crystal & symmetry & system & method & remark & magnetization M [μ_B/atom] \\
\hline
Cs2MnF5 & P4/mmm & +1.5% biaxial strain in the (001) plane & DFT (PBEsol) & not the ground state & 0.50 \\
PrAgAl$_{3}$ & I4mm, #107 & - & PBEsol+U & doubtful: the cell isn't fully relaxed & 0.39 \\
USb2 & Pnma & - & HSE06 hybrid DFT & - & 0.69 \\
MnCr$_{2}$SiSe$_{6}$ & R3, #146 & biaxial ε$_{∥}$ = -1%, (0001) plane & HSE06 hybrid DFT & - & 1.10 \\